First-principles data

Formula; Space group; Case; Method; Remark; Overall reaction energy per atom removed [eV]
BaF2(111); -; reaction Ba* + 2 F* + CH3OH(g) → Ba vacancy + BaF(OCH3)(g) + HF(g) at a top Ba atom (originally bonded to 7 F), 1.48 nm² cell; RPBE//r2SCAN+rVV10; r2SCAN+rVV10 missed its lab check on which materials etch; 5.06
CdF2(111); -; reaction Cd* + 2 F* + 2 HCl(g) → Cd vacancy + CdCl2(g) + 2 HF(g) at a top Cd atom (originally bonded to 7 F), 1.50 nm² cell; r2SCAN+rVV10; this method missed its lab check on which materials etch; 3.13
HfF4(-111); -; reaction Hf* + 4 F* + 4 CH4(g) → Hf vacancy + Hf(CH3)4(g) + 4 HF(g) at a top Hf atom (originally bonded to 6 F), 1.78 nm² cell; RPBE//r2SCAN+rVV10; r2SCAN+rVV10 missed its lab check on which materials etch; 10.72
m-ZrO2(-111) fluorinated to 18.0 F per nm²; -; "reaction Zr* + 4 F* + Hacnac(g) → Zr vacancy + ZrF3(acnac)(g) + HF(g) (acnac = 4-iminopent-2-en-2-olate) at a top Zr atom (originally bonded to 6 F; already out on the surface, 6.4 Å from its lattice site), in a rebuilt form of the surface, 1.33 nm² cell"; ωB97M-V//r2SCAN+rVV10; "r2SCAN+rVV10 missed its lab check on which materials etch; the surface has many rebuilt forms, and lower ones may exist; the surface is metastable, as it has a lower form"; 2.34
amorphous HfOF2; -; reaction Hf* + 4 F* + pyridine(g) → Hf vacancy + HfF4(py)(g) (py = pyridine) at a top Hf atom (originally bonded to 6 F), 1.39 nm² cell; RPBE//r2SCAN+rVV10; "not checked against measurements; one site of one small amorphous model"; 0.07
amorphous AlF3; -; reaction Al* + 3 F* + 2 pyridine(g) → Al vacancy + AlF3(py)2(g) (py = pyridine) at a top Al atom (originally bonded to 5 F), 1.39 nm² cell; ωB97M-V//r2SCAN+rVV10; "not checked against measurements; one site of one small amorphous model"; 1.42
LaCl3(10-10); -; reaction La* + 3 Cl* + 2 Hdmae(g) → La vacancy + LaCl(dmae)2(g) + 2 HCl(g) (dmae = 2-dimethylaminoethoxide) at a top La atom (originally bonded to 8 Cl), 1.96 nm² cell; HSE06-D3(BJ)//r2SCAN+rVV10; r2SCAN+rVV10 missed its lab check on which materials etch; 5.07
amorphous ZrF4; -; reaction Zr* + 4 F* + HNMe2(g) → Zr vacancy + ZrF3(NMe2)(g) + HF(g) at a top Zr atom (originally bonded to 6 F), 1.39 nm² cell; RPBE//r2SCAN+rVV10; "r2SCAN+rVV10 missed its lab check on which materials etch; one site of one small amorphous model"; 2.53
bulk ScF3; Pm-3m; etch reaction ScF3(s) + Hdmae(g) → ScF2(dmae)(g) + HF(g) (dmae = 2-dimethylaminoethoxide); r2SCAN+rVV10; -; 3.26
fluorinated rutile SnO2(110) (9.3 F/nm²); -; reaction Sn* + 4 F* + 3 Si(CH3)3(OCH3)(g) → Sn vacancy + SnF(OCH3)3(g) + 3 SiF(CH3)3(g) at a top Sn atom (originally bonded to 5 O and 1 F), 1.29 nm² cell; r2SCAN+rVV10; "this method missed its lab check on which materials etch; sensitive to the slab's thickness; the last uptake includes an O atom's return to its site"; 5.16
CuCl2(001); -; reaction Cu* + 2 Cl* + H2O(g) → Cu vacancy + CuCl(OH)(g) + HCl(g) at a top Cu atom (originally bonded to 4 Cl), 1.67 nm² cell; r2SCAN+rVV10; "this method missed its lab check on which materials etch; a lower magnetic state may exist"; 4.32
GaF3 (bulk); R-3c; etch reaction GaF3(s) + 3 Hdmae(g) → Ga(dmae)3(g) + 3 HF(g) (dmae = 2-dimethylaminoethoxide); RPBE//r2SCAN+rVV10; only r2SCAN+rVV10 has a lab check's verdict; 1.66
SrF2(111); -; reaction Sr* + 2 F* + 2 PMe3(g) → Sr vacancy + SrF2(PMe3)2(g) at a top Sr atom (originally bonded to 7 F), 1.29 nm² cell; ωB97M-V//r2SCAN+rVV10; not checked against measurements; 5.42
SnF4(001); -; reaction Sn* + 4 F* + 2 SiH4(g) → Sn vacancy + SnH2F2(g) + 2 SiH3F(g) at a top Sn atom (originally bonded to 6 F), 1.65 nm² cell; r2SCAN+rVV10; this method missed its lab check on which materials etch; 2.81
clean (100) surface of CoO; -; reaction Co* + 2 HCl(g) + PMe3(g) → Co vacancy holding 2 H + CoCl2(PMe3)(g) at a top Co atom (originally bonded to 5 O), 1.42 nm² cell; rev-vdW-DF2//r2SCAN+rVV10; "not checked against measurements; a structure isn't fully relaxed; another spin state is close in energy; its electronic state is in doubt"; -2.01
β-PbF2(111); -; reaction Pb* + 2 F* + 2 SiCl4(g) → Pb vacancy + PbCl2(g) + 2 SiFCl3(g) at a top Pb atom (originally bonded to 7 F), 1.35 nm² cell; HSE06-D3(BJ)//r2SCAN+rVV10; "r2SCAN+rVV10 missed its lab check on which materials etch; may include a rearrangement of the surface; the vacancy's form may be peculiar to r2SCAN+rVV10"; 1.32
LaF3(0001); -; reaction La* + 3 F* + 3 iPrOH(g) → La vacancy + La(OiPr)3(g) + 3 HF(g) at a top La atom (originally bonded to 9 F), 1.33 nm² cell; rev-vdW-DF2//r2SCAN+rVV10; r2SCAN+rVV10 missed its lab check on which materials etch; 7.15
MgCl2(10-14); -; reaction Mg* + 2 Cl* + 2 CNCH3(g) → Mg vacancy + MgCl2(CNCH3)2(g) at a top Mg atom (originally bonded to 5 Cl), 1.56 nm² cell; ωB97M-V//r2SCAN+rVV10; not checked against measurements; 1.59
fluorine-terminated bixbyite-type In2O3(111) with a F surface density of 3.4 nm⁻²; -; reaction In* + 3 F* + 2 Hdmae(g) → In vacancy + InF(dmae)2(g) + 2 HF(g) (dmae = 2-dimethylaminoethoxide) at a top In atom (originally bonded to 3 O and 3 F), 1.78 nm² cell; HSE06-D3(BJ)//r2SCAN+rVV10; r2SCAN+rVV10 missed its lab check on which materials etch; 4.91
LiF(100); -; reaction Li* + F* + iPrOH(g) → Li vacancy + Li(OiPr)(g) + HF(g) at a top Li atom (originally bonded to 5 F), 1.18 nm² cell; ωB97M-V//r2SCAN+rVV10; r2SCAN+rVV10 missed its lab check on which materials etch; 4.79
CuBr (bulk); F-43m; etch reaction CuBr(s) + pyridine(g) → CuBr(py)(g) (py = pyridine); r2SCAN+rVV10; -; 0.40
ZnF2(110) with a single ZnF2 unit added; -; reaction Zn* + 2 F* + TMEDA(g) → ZnF2(TMEDA)(g) (TMEDA = tetramethylethylenediamine) at the added Zn atom (originally bonded to 5 F), 1.65 nm² cell; RPBE//r2SCAN+rVV10; not checked against measurements; -0.36
adatom on Ni(111); -; reaction Ni* + 2 HCl(g) + 2 PMe3(g) → NiCl2(PMe3)2(g) + H2(g) at the added Ni atom (originally bonded to 3 Ni), 1.30 nm² cell; r2SCAN+rVV10; "not checked against measurements; another spin state is close in energy"; -3.60
MnCl2(10-14); -; reaction Mn* + 2 Cl* + 2 H(Me2amd)(g) → Mn vacancy + Mn(Me2amd)2(g) + 2 HCl(g) (Me2amd = N,N'-dimethylacetamidinate) at a top Mn atom (originally bonded to 5 Cl), 1.58 nm² cell; HSE06-D3(BJ)//r2SCAN+rVV10; r2SCAN+rVV10 missed its lab check on which materials etch; 4.09